Computed values

(0001) face of bare cobalt, ordered monolayer of the alkyne C6H10 (R-C≡CH → RCC* + ½ H2, R = butyl), packing density 3.81 molecules/nm², 1 per supercell by rev-vdW-DF2 (remark: this kind of calculation missed its lab check; such tilts were far too large) => tilt of the tails from the surface normal 53 degrees
Ir(111), with a quarter layer of O in fcc hollows (2×2), Cl atom (bonded to Ti; one of 2 alike) of intact adsorbed TiCl4, coverage 0.98 per nm² by PBEsol ΔSCF on r2SCAN+rVV10 geometries (remark: its lab check passed, but had no case like this) => core-level Cl 2p3/2 binding energy (from the Fermi level, calibrated to one measured line) 197.66 eV
H interstitial in an amorphous In-Zn mixed oxide (In:Zn = 1:5 by moles of metal), structure 4, 150 atoms per cell by HSE06 (relaxed in HSE06) + transition-state theory with r2SCAN prefactors (remark: a learned potential made the glass; the activation energy is too high, to judge by measurements) => activation energy of the defect's diffusivity (charge +1, 100 to 400 °C) 0.98 eV, log10 of the diffusivity's Arrhenius prefactor in cm²/s (charge +1, 100 to 400 °C) -2.7
the reaction BO* → B* + O* on Si-terminated NiSi2(111) by harmonic transition-state theory on RPBE//rev-vdW-DF2 => log10 of the forward rate constant in s⁻¹ (200 °C) -10.0, log10 of the forward rate constant in s⁻¹ (300 °C) -5.9, log10 of the forward rate constant in s⁻¹ (400 °C) -3.1, log10 of the backward rate constant in s⁻¹ (300 °C, per site at unit coverages) 7.5
OH-terminated amorphous Ta$_2$O$_5$ (4.7 OH/nm²), reaction O-H* + O-Hf(NMe2)3* → (O)2Hf(NMe2)2* + HNMe2 (later ligand exchange; following O-H* + Hf(NMe2)4 → O-Hf(NMe2)3* + HNMe2; the grafted Hf is bonded to one O and one OH of the surface), 1.27 nm² supercell by r2SCAN+rVV10 (remark: one patch of a glass that a learned potential made) => Bader charge of the reacting H atom at the transition state 0.57 e, Bader charge of the reacting Hf atom at the transition state 2.53 e, Bader charge of the reacting N atom at the transition state -1.23 e
one Ru atom on suspended single-layer 1H-WSe$_2$ with one O substituting for Se on the upper side by RPBE on r2SCAN+rVV10 geometries (remark: not checked against measurements; a trap on the path costs more to leave; assumes that the spin changes freely) => barrier to pass through the sheet from where it lands (from above) 1.50 eV, barrier to pass through the sheet from where it lands (from below) 1.80 eV
the sublimation Al2(dmae)2Cl4(s) → Al2(dmae)2Cl4(g), molecular crystal, space group P21/c, 2 formula units per primitive cell, hypothetical packing copied from the Ga analogue by rev-vdW-DF2 (remark: this method missed its lab check on differences between like compounds) => change in zero-point energy on sublimation -2.1 kJ/mol
monoclinic HfO2 [P21/c], Li on Hf's site, charge -2, spin 1/2, about C1 symmetry, nucleus: Hf with 7 O at 2.04 to 2.22 Å, 2.21 Å from the atom with the most spin by HSE06 hybrid DFT (remark: this charge is never the stable one; the isotropic part lacks core polarization) => principal ¹⁷⁷Hf hyperfine value (smallest in size) -16.6 MHz, principal ¹⁷⁷Hf hyperfine value (middle in size) -17.3 MHz, principal ¹⁷⁷Hf hyperfine value (largest in size) -19.2 MHz
intermediate complex in the ligand exchange MoCl$_4$ + AlI$_3$ → MoCl$_3$I + AlClI$_2$ in the gas phase, triplet spin state, new bonds formed and old bonds not yet broken by ωB97X-D3(BJ) => Mo-Cl distance (bond that the reaction breaks) 2.58 Å, Mo-Cl Mayer bond order (bond that the reaction breaks) 0.50, Al-I distance (bond that the reaction breaks) 2.64 Å, Al-I Mayer bond order (bond that the reaction breaks) 0.58, Mo-I distance (bond that the reaction forms) 2.64 Å, Mo-I Mayer bond order (bond that the reaction forms) 0.92
Al-doped rutile TiO$_2$ with 2 Al replacing Ti and 1 O vacancy per 16 formula units, lowest-energy config. found, (110) film, ε$_{biaxial}$ = +1%, SG Cm, ideal rutile axes a ≤ b by DFT-LDA (remark: not checked against measurements; the rutile cell can't hold a distortion that may lower it; for one orientation of the dopants; undoped rutile TiO2 comes out much too soft; includes local shifts around the defects) => mean polar displacement of Ti along a 0.035 Å, mean polar displacement of Ti along b 0.035 Å, mean polar displacement of Ti along c 0.034 Å
Zr$_5$Pb$_3$Sn [P6$_3$/mcm, no. 193], after r2SCAN structural relaxation by LAK + Boltzmann transport with a constant mean free path (remark: not checked against measurements) => transverse orbital magnetoresistance Δρ/ρ (averaged over three axes, with field times mean free path at 100 T nm) 4.5 %, transverse orbital magnetoresistance Δρ/ρ (averaged over three axes, with field times mean free path at 1000 T nm) 86 %, longitudinal orbital magnetoresistance Δρ/ρ (averaged over three axes, with field times mean free path at 100 T nm) 1.8 %, longitudinal orbital magnetoresistance Δρ/ρ (averaged over three axes, with field times mean free path at 1000 T nm) 23 %
NH$_2$/H-terminated Si(100)-(2×1) (one of each per dimer, all NH$_2$ on the same side of the dimer row), Cl atom (in Cl3Hf; bonded to Hf; one of 3 alike) of the adsorbed product of the step N-H* + HfCl4 → N-HfCl3* + HCl, adsorbed at a surface density of 0.85 × 10¹⁴ per cm² by r2SCAN ΔSCF on r2SCAN+rVV10 geometries (remark: not checked against measurements; the product may have lower forms) => core-level Cl 2p3/2 binding-energy shift (relative to Cl bonded to Hf in gaseous HfCl4) -3.54 eV, initial-state part of the Cl 2p3/2 shift (relative to Cl bonded to Hf in gaseous HfCl4) -1.89 eV, final-state (screening) part of the Cl 2p3/2 shift (relative to Cl bonded to Hf in gaseous HfCl4) -1.65 eV